Calculated properties

Within DFT (PBEsol), Pb2ZrTiO6 in Pmm2, orthorhombic is found to have a first-shell O bond distance (max.) of 2.106 Å.

Within DFT (PBEsol), LiInO2 in P41212, tetragonal is found to have a conduction-band effective mass of 0.33 m0.

Within DFT (PBE), TiTa in Cmmm, orthorhombic is found to have a total DOS at the Fermi energy of 1.832 states/eV per atom and an average band velocity magnitude at EF of 3.508 10⁵ m/s.

Within DFT (PBEsol), Y2TaNbO8 in C2, monoclinic ((010) biaxial strain, ε = +1.2%) is found to have a computed energy gap of 3.63 eV.